Simulation summary

With GGA-PBE, we obtain for As₂GaIn (P3m1) (+1.5% biaxial strain in the (11-20) plane) a strain along the (112̄0) plane normal of -0.925 %.
Calculations on MgO₂Zn (P3m1) (-1.5% biaxial strain in the (11-20) plane) with GGA-PBE yield a strain along the (112̄0) plane normal of 1.577 %.
With GGA-PBE, we obtain for Y2O3 (R-3c) (-2.4% biaxial strain in the (11-20) plane) a strain along the (112̄0) plane normal of 1.948 %.
Calculations on w-BN (P63mc) (+1% biaxial strain in the (11-20) plane) with GGA-PBEsol yield a strain along the (112̄0) plane normal of -0.203 %.
Calculations on C₄Si₂TaTi (P3m1) (-1.6% biaxial strain in the (11-20) plane) with GGA-PBE yield a strain along the (112̄0) plane normal of 1.073 %.
With GGA-PBEsol, we obtain for Al₂O₆ScY (P3̄m1) (+1.6% biaxial strain in the (11-20) plane) a strain along the (112̄0) plane normal of -1.470 %.
With GGA-PBEsol, we obtain for Ge₃Si (R3m) (+1.2% biaxial strain in the (11-20) plane) a strain along the (112̄0) plane normal of -0.537 %.
Calculations on Mg2Cd3Zn3O8 (P3m1) (+1.2% biaxial strain in the (11-20) plane) with GGA-PBEsol yield a strain along the (112̄0) plane normal of -1.423 %.